First-principles data

clean Si(001)-2×1, neutral Ga atom on Si's site, 2.36 nm² cell; HSE06-D3(BJ)//r2SCAN+rVV10 (remark: r2SCAN+rVV10 missed its lab check; includes a rearrangement of the surface; its electronic state is in doubt; may include the trapping of the dopant's carrier); segregation energy from layer 9 to layer 4 (beneath a dimer row), negative if favorable -0.35 eV
clean silicon (001) 2×1 surface under an equibiaxial in-plane strain of −1.5%, neutral In atom on Si's site, 2.29 nm² surface cell; HSE06-D3(BJ)//r2SCAN+rVV10 (remark: r2SCAN+rVV10 missed its lab check; includes a rearrangement of the surface; its electronic state is in doubt; may include the trapping of the dopant's carrier); segregation energy from layer 9 to layer 4 (beneath a dimer row), negative if favorable -0.54 eV
clean Si(001)-(2×1) capped with a single atomic layer of Ge, neutral In atom on Si's site, 2.36 nm² surface cell; HSE06-D3(BJ)//r2SCAN+rVV10 (remark: r2SCAN+rVV10 missed its lab check; includes a rearrangement of the surface; may include the trapping of the dopant's carrier); segregation energy from layer 9 to layer 4 (beneath a dimer row), negative if favorable -0.42 eV